Computed values

Pt2Al3 (P-3m1), free-standing 1.9 nm thick (10-10) film, 16 atomic layers, both faces Al-terminated; PBEsol on rescaled r²SCAN geometries (remark: not checked against measurements); excess energy with respect to bulk at 0 K with metallic aluminum as the reference for surplus atoms 0.149 eV per atom; nominal-area surface energy γ (0 K, excess atoms at the chemical potential of bulk Al metal) 1.42 J/m^2